Sr-doped polar orthorhombic ZrO₂ (Pca2₁) with Sr on 6.25% of cation sites, compensating vacancies on 3.12% of O sites, and the dopants filling adjacent cation planes normal to b in turn, unstressed Zr₃₀Sr₂O₆₂ supercell, single-domain, long axis labelled 1, positive 3 along the polarization relative to the fluorite parent phase / r2SCAN+rVV10 (remark: not checked against measurements) / piezoelectric strain coefficient d33: -1.5 pm/V / piezoelectric strain coefficient d31: -2.6 pm/V / piezoelectric strain coefficient d32: -3.1 pm/V / piezoelectric strain coefficient d15: -5.9 pm/V / piezoelectric strain coefficient d24: 6.8 pm/V / d33,f piezo coefficient of a clamped thin film (c-axis direction): -3.28 pm/V